We ran DFT-LDA on ZnHgTe2 [I-42d] (external pressure of 1.5 GPa) and found that its calculated E_gap is 0.26 eV.
When ScRuNiGa [F-43m] is calculated with HSE06 hybrid DFT, the calculated E_gap is 0.00 eV.
When ZnZr2Si [P4/mmm] is calculated with optB88-vdW, the calculated E_gap is 0.00 eV.
When HfHgSe2 [R-3m] is calculated with optB88-vdW, the calculated E_gap is 0.43 eV.
When AgYSr2Se4 [P2/m] is calculated with GW (G0W0@HSE06), the calculated E_gap is 2.14 eV.
When Zn3Mo [P4/mmm] is calculated with HSE06 hybrid DFT, the calculated E_gap is 0.00 eV.
When HfZr2TiO8 [I-42m] (+2% biaxial strain in the (001) plane) is calculated with HSEsol, the calculated E_gap is 5.08 eV.
We ran DFT (PBEsol) on InAgZr2 [Cmmm] and found that its calculated E_gap is 0.00 eV.
When Sc2Se2Te [Immm] is calculated with DFT (PBEsol), the calculated E_gap is 0.38 eV.
When Al2SrSb2 [R-3m] is calculated with DFT-LDA, the calculated E_gap is 0.00 eV.
When Ba4Sn3O10 [I4/mmm] is calculated with DD-r2SCANH+SOC, the calculated E_gap is 4.23 eV.
When Pt3TaSc2 [Immm] is calculated with DFT (PBEsol), the calculated E_gap is 0.00 eV.
When MgBaS2 [Pmmn] is calculated with DD-r2SCANH, the calculated E_gap is 3.95 eV.
We ran PBEsol+DMFT on PtMn2W [P4/mmm] (+1.6% uniaxial deformation along [110]) and found that its calculated E_gap is 0.00 eV.
When GaCu2Zr [P4/mmm] is calculated with DFT (PBEsol), the calculated E_gap is 0.00 eV.
When AlGa3Sb2P2 [Cmm2] is calculated with HISS, the calculated E_gap is 1.22 eV.
We ran HSE06 hybrid DFT on Al3GaInP5 [Imm2] and found that its calculated E_gap is 2.23 eV.
We ran HSE06 hybrid DFT on MgRb2GeTe4 [I-42m] (+1.6% (100) biaxial strain, out-of-plane dimension fixed) and found that its calculated E_gap is 1.66 eV.
We ran HSE06 hybrid DFT on NaVOBr3Cl [P1] and found that its calculated E_gap is 1.67 eV.
We ran DFT (PBEsol) on MoHf4 [I4/m] and found that its calculated E_gap is 0.00 eV.
When SnSb2Te4 [R-3m] ((0001) in-plane biaxial strain of +1.2%) is calculated with HISS, the calculated E_gap is 0.57 eV.
We ran HSE06 hybrid DFT on Sn2Sc6C [Fm-3m] and found that its calculated E_gap is 0.00 eV.
When Mo2AsP [Pmc21] is calculated with HSE06 hybrid DFT, the calculated E_gap is 0.00 eV.
We ran HSE06 hybrid DFT on zinc-blende InP [F-43m] (shear strain of +1.2% between the [110] and [001] directions) and found that its calculated E_gap is 1.35 eV. Experimentally, unstrained InP (F-43m) has a band gap of 1.34 eV (298 K).